DFT results

[HSE06@PBE] monoclinic ordered Hf0.5Zr0.5Ge2SiO8 [C2/m, No. 12], biaxially strained by -1.5% in the (001) plane: theoretical band-gap energy = 3.77 eV
[GGA-PBE] layered LiNiO2 [R-3m], +1.2% biaxial strain in the (0001) plane: total magnetic moment per atom = 0.25 μ_B/atom